Calculated properties

r²SCAN predicts that ZrNb2W [P4/mmm, no. 123] has an orbital-resolved DOS at EF for Zr 4d (eV⁻¹ per Zr atom) of 1.16, an orbital-resolved DOS at EF for Nb 4d (eV⁻¹ per Nb atom) of 1.30 and an orbital-resolved DOS at EF for W 5d (eV⁻¹ per W atom) of 0.90.

r²SCAN predicts that Ca5Ni [Pnma] has an orbital-resolved DOS at EF for Ca 3d (eV⁻¹ per Ca atom) of 0.57 and an orbital-resolved DOS at EF for Ni 3d (eV⁻¹ per Ni atom) of 0.27.

r²SCAN gives ordered Ba0.5Sr0.5Pt [Amm2, no. 38] an orbital-resolved DOS at EF for Ba 5d (eV⁻¹ per Ba atom) of 0.060, an orbital-resolved DOS at EF for Sr 4d (eV⁻¹ per Sr atom) of 0.053 and an orbital-resolved DOS at EF for Pt 5d (eV⁻¹ per Pt atom) of 0.076.

r²SCAN gives LaMgPtAu [R3m, no. 160] an orbital-resolved DOS at EF for La 5d (eV⁻¹ per La atom) of 0.69, an orbital-resolved DOS at EF for La 4f (eV⁻¹ per La atom) of 0.091, an orbital-resolved DOS at EF for Pt 5d (eV⁻¹ per Pt atom) of 0.11 and an orbital-resolved DOS at EF for Au 5d (eV⁻¹ per Au atom) of 0.039.

r²SCAN gives Sc4PdInAl2 [R-3m, no. 166] an orbital-resolved DOS at EF for Sc 3d (eV⁻¹ per Sc atom) of 0.66, an orbital-resolved DOS at EF for Pd 4d (eV⁻¹ per Pd atom) of 0.36, an orbital-resolved DOS at EF for In 5s (eV⁻¹ per In atom) of 0.017, an orbital-resolved DOS at EF for In 5p (eV⁻¹ per In atom) of 0.21 and an orbital-resolved DOS at EF for Al 3p (eV⁻¹ per Al atom) of 0.20.

r²SCAN predicts that Ca2AlSi3 [Imm2, no. 44] has an orbital-resolved DOS at EF for Ca 3d (eV⁻¹ per Ca atom) of 0.26, an orbital-resolved DOS at EF for Al 3p (eV⁻¹ per Al atom) of 0.23 and an orbital-resolved DOS at EF for Si 3p (eV⁻¹ per Si atom) of 0.21.

r²SCAN gives Hf2Mn [Cmcm, no. 63] an orbital-resolved DOS at EF for Hf 5d (eV⁻¹ per Hf atom) of 0.60 and an orbital-resolved DOS at EF for Mn 3d (eV⁻¹ per Mn atom) of 0.34.

r²SCAN predicts that Y2Ir4InSn3 [P-4m2, no. 115] has an orbital-resolved DOS at EF for Y 4d (eV⁻¹ per Y atom) of 0.82, an orbital-resolved DOS at EF for Ir 5d (eV⁻¹ per Ir atom) of 0.53, an orbital-resolved DOS at EF for In 5s (eV⁻¹ per In atom) of 0.042, an orbital-resolved DOS at EF for In 5p (eV⁻¹ per In atom) of 0.59, an orbital-resolved DOS at EF for Sn 5s (eV⁻¹ per Sn atom) of 0.035 and an orbital-resolved DOS at EF for Sn 5p (eV⁻¹ per Sn atom) of 0.41.